Computed values

Pb2ZrO4 [I4/mmm] | MS1 (remark: doubtful) | directional harmonic mean hole mass ⟨1/m_h*⟩⁻¹ 0.540 mₑ